AuRhO2 (#194), (10-10) surface, 8.0 Å film by r2SCAN+D3(BJ) -> surface energy γ 1.49 J m⁻²
full-Heusler TiCo2Ge, (110) surface, 8.2 Å film by SevenNet-l3i5 (machine-learned potential) -> surface energy γ 1.57 J m⁻²
PtNiGe2 (#11), (010) surface, 5.4 Å film by PET-OMat-S (machine-learned potential) -> surface energy γ 1.15 J m⁻²
U2RuC2 (#139), (001) surface, 6.2 Å film by PET-OMat-S (machine-learned potential) -> surface energy γ 1.84 J m⁻²
LaIrGe2 (#63), (001) surface, 4.4 Å film by DFT-HSE06 (remark: doubtful: it includes the strain energy of another functional's geometry) -> surface energy γ 1.14 J m⁻²
V2MoB4 (Immm), (100) surface, 4.5 Å film by DFT-PBEsol -> surface energy γ 3.77 J m⁻²
TiMo2Al (F-43m), (110) surface, 8.8 Å film by DFT-HSE06 (remark: doubtful: it includes the strain energy of another functional's geometry) -> surface energy γ 2.28 J m⁻²
Sn3Si6C (#44), (010) surface, 3.9 Å film by DFT-r2SCAN -> surface energy γ 0.85 J m⁻²